Calculated properties

Compound & Space group & Case & Functional & Relative energy E$_{rel}$ (reference: P31c structure) [meV atom⁻¹] \\
\hline
β-Si3N4 & P63/m & started as P63/m & GGA-PBEsol & -0.40 \\